{"formula": "orthorhombic Mn3Co6Sn2Sb", "sg": "Immm", "xc": "r²SCAN", "formation enthalpy [eV/atom]": -0.16}
{"formula": "monoclinic B2H6", "sg": "P21/c", "case": "compare: mixture", "xc": "BEEF-vdW", "energy of formation ΔE_f at the BEEF-vdW level [eV/atom]": -0.027, "BEEF-vdW ensemble spread in E_form [eV/atom]": 0.097, "spread in the energy relative to the mixture of competing phases [meV per atom]": 21, "proportion of ensemble members predicting it to be more stable than the competing-phase mixture [%]": 58}